Simulation summary

the gas-phase dissociative electron attachment e⁻ + Fe(acac) → Fe + acac⁻ (acac: acetylacetonato) was studied in CCSD(T)//ωB97X-D3(BJ) (remark: not checked against measurements; a ground state's spin is unsure), where its thermodynamic energy threshold E_thr at 0 K equals 0.82 eV. Within ωB97M-V//ωB97X-D3(BJ), the gas-phase dissociative electron attachment e⁻ + V(NtBu)F3 → V(NtBu)F2 + F⁻ (remark: not checked against measurements; the double hybrid and the other functionals disagree) is found to have a thermodynamic energy threshold E_thr at 0 K of 1.55 eV. Within r2SCAN-D4//ωB97X-D3(BJ), the gas-phase ion-pair formation e⁻ + P(NH2)(OtBu)2 → P(OtBu)2⁺ + NH2⁻ + e⁻ (remark: not checked against measurements) is found to have a thermodynamic energy threshold E_thr at 0 K of 8.68 eV. the gas-phase ion-pair formation e⁻ + CrCp(CO)2(NO) → CrCp(CO)(NO)⁻ + CO⁺ + e⁻ was studied in B2GP-PLYP-D3(BJ)//ωB97X-D3(BJ) (remark: not checked against measurements; the double hybrid and the other functionals disagree), where its thermodynamic energy threshold E_thr at 0 K equals 17.07 eV.